compound; space group; case; functional; theoretical band gap [eV]
Ti4C2O; C2/m; -; HSE06 hybrid DFT; 0.00
Cu₂AlTeSe₂; Cmc2₁; (100) surface plane, 17.7 Å film; HSE06 hybrid DFT; 0.00